Calculated properties

- amorphous InGaZnO4 with 6.9 OH per nm², surface In atom (bonded to 4 O, and to O of the adsorbate; 1.4 Å below the adsorbate-free surface's top heavy atom) beside reacted CO2 (turned into CHO3 (with OH from the slab, on In and Zn)), coverage 0.86 per nm²: PBEsol ΔSCF on r2SCAN+rVV10 geometries (remark: its lab check passed, but had no case like this; one small patch, and a learned potential made the glass; the surface is metastable, as it has a lower form; its calibration, in a metal, may not carry over; other products may be lower) In 3d5/2 core ionization energy (relative to the vacuum level of the surface with no adsorbate, calibrated using one experimental peak) 449.65 eV
- amorphous SiO2 surface with an OH density of 4.1 nm⁻², reaction O-H* + Mo(C6H6)2 → O-Mo(C6H6)(C6H6·H)* at a full inhibitor layer of (dimethylamino)trimethylsilane (bound by SiMe3(NMe2) + H* → SiC3H9* + C2H7N; 2.8 per nm²), less one molecule per cell,, supercell area 1.45 nm², p_gas = 10 Pa: transition-state theory on ωB97M-V//r2SCAN+rVV10 (remark: not checked against measurements; a structure isn't fully relaxed; one patch of a glass that a learned potential made; the product can fall back, so it assumes a further step that takes 1 s; the slab has a lower form; with estimated vibrations) log10 of the net rate per site in s⁻¹ at 150 °C, ignoring competing reactions -21.5, log10 of the net rate per site in s⁻¹ at 250 °C, ignoring competing reactions -17.5, log10 of the net rate per site in s⁻¹ at 350 °C, ignoring competing reactions -15.0